Q: What does r²SCAN+U give for trigonal Er₂Cr₄O₁₅ (space group No. 147) (remark: 4f levels left out)?
A: The calculated lowest direct bandgap is 2.14 eV.

Q: What does GGA-PBE give for cubic KBiF₆ (space group No. 225)?
A: The calculated lowest direct bandgap is 3.17 eV.

Q: What does GGA-PBE give for cubic LiSmSe₂ (space group No. 227) (remark: 4f levels left out)?
A: The calculated lowest direct bandgap is 1.44 eV.

Task: estimate the HSE result for Al(CO3)(OH) (space group P21).
Answer: calculated lowest direct bandgap 7.47 eV, mass per unit volume 2.32 g/cm3 and formation energy ΔE_cp relative to the most competing phases 37 meV/atom

Task: estimate the HSE result for Lu2CI2 (space group Ibam).
Answer: calculated lowest direct bandgap 2.07 eV

Q: What does r²SCANh give for cubic Mg₃NiS₄ (space group No. 221)?
A: The calculated lowest direct bandgap is 2.69 eV and the mass per unit volume is 3.22 g/cm3.

Task: estimate the HSE result for vacancy-ordered double perovskite K₂PdCl₆.
Answer: calculated lowest direct bandgap 2.27 eV

Q: What does HSE give for monoclinic Y₄Bi₂O₉ (space group No. 12)?
A: The calculated lowest direct bandgap is 4.08 eV.